First-principles data

compound; space group; case; theory; remark; result
amorphous oxide with a metal composition of In:Ga:Zn = 5:1:6; -; "O atom (bonded to 1 In, 1 Ga and 2 Zn; 3.08 Å from the defect) at interstitial H (charge +1; as a hydroxyl; nearest metals Zn at 2.6 Å, Zn at 2.6 Å, In at 2.6 Å, Zn at 2.8 Å and Zn at 2.8 Å)"; DFT-r2SCAN; "such values missed their lab check; a learned potential made the glass; includes a lasting rearrangement of the glass"; "quadrupole coupling C_Q of ¹⁷O -2.35 MHz; field-gradient asymmetry η 0.76"
Ru; P6_3/mmc; random substitution of ruthenium by aluminum, concentration of 3.1 per 100 host sites; DFT-PBEsol; -; density of states at the Fermi level 0.81 states/(eV atom)
gaseous LiI; -; name: lithium iodide; ωB97X-D3(BJ); -; Li-I distance 2.372 Å
an isolated pair of neutral Y and W atoms; -; lowest electronic state found, the interaction energy over the bare nuclei's repulsion; scalar-relativistic r2SCAN; not checked against measurements; "screening function (0.35 Å apart) 0.0820; screening function (0.4 Å apart) 0.0644; screening function (0.45 Å apart) 0.0509; screening function (0.5 Å apart) 0.0401; screening function (0.6 Å apart) 0.0252; screening function (0.7 Å apart) 0.0167"
gas-phase dissociative electron attachment e⁻ + MoCp → Mo⁻ + Cp; -; -; PBE0-D3(BJ)//ωB97X-D3(BJ); not checked against measurements; thermochemical threshold energy at 0 K 1.86 eV
reaction Ni(Cp)* + H* → Ni* + CpH* on Ni/Si-terminated NiSi(111); -; -; harmonic transition-state theory on rev-vdW-DF2; "this method missed its lab check on barriers; the saddle is only one stage's, and another may be higher; DFT didn't follow the whole path"; "log10 of the forward rate constant in s⁻¹ (200 °C, per site at unit coverages) -2.1; log10 of the forward rate constant in s⁻¹ (300 °C, per site at unit coverages) 0.6; log10 of the forward rate constant in s⁻¹ (400 °C, per site at unit coverages) 2.5; log10 of the backward rate constant in s⁻¹ (300 °C, per site at unit coverages) 3.7"
hydrogen-passivated Si(100)-2×1 surface with a single H on every dimer atom; -; "Cl atom (in Cl3In; bonded to In, and to Si of the surface) of reacted InCl3 (inserted into a surface Si-Si bond), areal coverage of 0.85 per square nanometer"; r2SCAN ΔSCF on r2SCAN+rVV10 geometries; "not checked against measurements; other products may be lower"; "core-level Cl 2p3/2 binding-energy shift (relative to Cl bonded to In in gaseous InCl3) -1.51 eV; initial-state part of the Cl 2p3/2 shift (relative to Cl bonded to In in gaseous InCl3) 0.35 eV; final-state (screening) part of the Cl 2p3/2 shift (relative to Cl bonded to In in gaseous InCl3) -1.86 eV"
the gas-phase dissociative ionization e⁻ + GeHEt2 → GeHEt + C2H5⁺ + 2 e⁻; -; -; r2SCAN-D4//ωB97X-D3(BJ); not checked against measurements; thermochemical threshold energy at 0 K 10.24 eV
SiH2I2 adsorbed on Si-terminated tetragonal MoSi2(112) precovered with 16.9 Si per nm²; -; 1.24 nm² cell; optB88-vdW//rev-vdW-DF2; "the same calculation in rev-vdW-DF2 missed its lab check on clean surfaces; the surface itself rearranges; the layer rearranges into a lower form than its reference; the layer has a lower arrangement that the search missed"; "adsorption energy (negative if bound) -0.79 eV; change in adsorption energy from the clean surface (positive if weaker) -0.08 eV"
gaseous HfCpF⁻; -; doublet, anion of: (cyclopentadienyl)fluorohafnium; ωB97X-D3(BJ); -; zero-point energy 2.287 eV
In⁻ formation from gaseous In(OAc) by electron attachment with loss of neutral OAc; -; -; r2SCAN-D4//ωB97X-D3(BJ); "not checked against measurements; an atom's spin-orbit lowering may be too small"; thermochemical threshold energy at 0 K 3.64 eV
monoclinic Ga2O3; -; Vac(O)–Vac(O) pair, charge state +2, at the O site coordinated by 3 Ga at 1.84–1.94 Å; DFT-r2SCAN; the vacancy's electrons may be shared out unevenly; "Bader charge of Ga (one atom 3.3 Å from the defect's centre) 1.91 e; Bader charge of Ga (one atom 3.4 Å from the defect's centre) 1.94 e; Bader charge of O (one atom 3.6 Å from the defect's centre) -1.30 e; Bader charge of O (mean over 4 atoms 3.7 Å from the defect's centre) -1.30 e; Bader charge of O (one atom 4.2 Å from the defect's centre) -1.30 e; Bader charge of O (one atom 4.3 Å from the defect's centre) -1.30 e"
aqueous [Au(CH4N2S)(H2O)]⁺; -; "linear, singlet, ligand bound by 1 S; ligand, in any protonation state: thiourea"; ωB97M-V/SMD//B3LYP-D4 with 12 explicit outer waters; -; total intrinsic atomic orbital charge on the outer waters 0.28 e
reaction Cu(cyclo[CH2CH2CHCHCH2CHCHCH])* → Cu* + cyclo[CH2CH2CHCHCH2CHCHCH]* on Al-terminated θ-CuAl2(001); -; -; harmonic transition-state theory on rev-vdW-DF2; "this method missed its lab check on barriers; the surface itself rearranges; the saddle has no imaginary mode on a rigid slab"; log10 of the backward rate constant in s⁻¹ (300 °C, per site at unit coverages) 9.6
an isolated pair of neutral Y and In atoms; -; lowest electronic state found, classical scattering by the repulsive part of the potential, by centre-of-mass energy; scalar-relativistic r2SCAN; not checked against measurements; "momentum-transfer cross section (at 100 eV) 5.26 Å²; momentum-transfer cross section (at 300 eV) 3.25 Å²; momentum-transfer cross section (at 1000 eV) 1.82 Å²; momentum-transfer cross section (at 3000 eV) 0.968 Å²"
bare Mo(110) surface; -; inhibitor layer of diethyl disulfide (bound by Et2S2 → 2 C2H5S*), surface cell area 1.54 nm²; optB88-vdW//r2SCAN+rVV10; r2SCAN+rVV10 missed its lab check on layers' densities and losses; saturation coverage (until sites run out or further molecules gain over 2.1 eV less than the first) 2.6 molecules per nm²
gaseous BCl3(NH3); -; name: amminetrichloroboron; ωB97X-D3(BJ); -; "B-Cl distance (center to ligand) 1.827 Å; B-N distance 1.622 Å; smallest Cl-B-Cl angle 113 degrees; largest Cl-B-Cl angle 114 degrees; Cl-B-N angle 105 degrees"
Rh thermal ALD process [RhCl(PF3)2]2/H2 on Rh(211); -; doses: 10 Pa for 2 s then 100 Pa for 10 s, with 5 s purges; a mean-field microkinetic model on r2SCAN+rVV10//rev-vdW-DF2 (worse than guessing on published processes); "this model missed its lab check; every site acts as a step edge in the model; the slab's lower magnetic state isn't used"; highest temperature of the ALD window (scanned from 50 to 400 °C) 400 °C
bilayer α-In2Se3 (tetrahedral sides facing each other) sliding from AcBbA BcCaB to AcBbA CaAbC stacking; -; compressed along the stacking direction at 4 GPa, stacking written bottom first, anions in caps; HSE06-D3(BJ) on r2SCAN+rVV10 geometries; "not checked against measurements; a layer's own planes slip at some shifts, so it may keep its form only by symmetry"; "change in the electrostatic potential step (vacuum above minus below) -0.3 mV; switchable 2D polarization (half the magnitude of the change in the vertical dipole per area) 0.001 pC/m"
an interstitial O2 molecule in amorphous InGaZnO4 (cooled at 270 K/ps); -; -; DFT-r2SCAN; "a learned potential made the glass; not checked against measurements, and a related check on crystals missed"; standard deviation over sites beside voids of the effective correlation energy U 0.35 eV
gas-phase dissociative ionization e⁻ + 1,4-C6H4F2 → C6H3F2 (SMILES Fc1[c]cc(F)cc1) + H⁺ + 2 e⁻; -; parent molecule: 1,4-difluorobenzene; ωB97M-V//ωB97X-D3(BJ); -; thermochemical threshold energy at 0 K 18.41 eV
GaN; -; Ag(Ga) center; DFT-HSE06; -; "distance from the Ag atom to its nearest neighbour, N (charge +1) 2.13 Å; displacement of the Ag atom from the lattice site (charge +1) 0.02 Å; distance from the Ag atom to its nearest neighbour, N (charge 0) 2.14 Å; displacement of the Ag atom from the lattice site (charge 0) 0.05 Å; distance from the Ag atom to its nearest neighbour, N (charge -1) 2.15 Å; displacement of the Ag atom from the lattice site (charge -1) 0.07 Å"
isolated neutral Li–N diatomic system; -; zero of energy at infinitely separated atoms, lowest electronic state obtained; scalar-relativistic r2SCAN; not checked against measurements; "interaction energy (0.25 Å apart) 367.6 eV; interaction energy (0.3 Å apart) 242.8 eV; interaction energy (0.35 Å apart) 165.0 eV; interaction energy (0.4 Å apart) 115.2 eV; interaction energy (0.45 Å apart) 82.59 eV; interaction energy (0.5 Å apart) 60.79 eV"
gaseous SbOF2; -; name: difluorooxoantimony; ωB97M-V without VV10//ωB97X-D3(BJ); -; dipole moment 3.46 D